| formula | space group | functional | shear modulus G [GPa] | E-modulus [GPa] |
|---|---|---|---|---|
| tetragonal La1 P2 Pt6 Sr1 | P4mm | r2SCAN | 51 | 136 |